Computed values

Formula & Symmetry & System & Theory & Result \\
\hline
ZrTiMoIr & F-43m & - & MS-B86bl & density of electronic states g(E) within roughly 0.4 eV on either side of the Fermi level 0.745 states/eV per atom \\
monoclinic TiSn$_3$S$_4$Te$_4$ & C2/m & V$_{\mathrm{Te}}^{×}$ (next to 2 Sn, 1 Te and 1 Ti), 36 atoms per supercell & r²SCAN & density of electronic states g(E) within roughly 0.4 eV on either side of the Fermi level 0.296 states/eV per atom \\
triclinic Ir$_6$Te$_{15}$Se & P1 & intermediate pair configuration & rMS-RPBEl & density of electronic states g(E) within roughly 0.4 eV on either side of the Fermi level 0.325 states/eV per atom \\
Ti2TaSi5Ge & P1 & - & r²SCAN & density of electronic states g(E) within roughly 0.4 eV on either side of the Fermi level 0.294 states/eV per atom; VRH shear modulus G 139.2 GPa; Young's modulus (Voigt–Reuss–Hill average) 324.4 GPa; E$_{mix}$ (ref. Ti$_2$TaGe$_6$ and Ti$_2$TaSi$_6$, both C222) 10.25 meV per atom; Poisson's ratio (Voigt–Reuss–Hill average) 0.165; longitudinal sound speed in the polycrystalline material 7.435 km s⁻¹ \\